Simulation summary

Task: estimate the HSE06-D3(BJ)//r2SCAN+rVV10 result for the reaction Al(OiPr)2* + F* → AlF(OiPr)2(g) at the added Al atom (originally bonded to 5 F) on α-AlF3(01-12) with one extra AlF3 formula unit (1.92 nm² surface cell) (remark: not checked against measurements).
Answer: desorption energy of the volatile etch product 4.35 eV